Calculated properties

crystal	space group	theory	ΔE<sub>f</sub> [eV/atom]
Co<sub>3</sub>Ir<sub>3</sub>Nb<sub>2</sub>	P-4m2	MACE-MPA-0 (machine-learned potential)	-0.36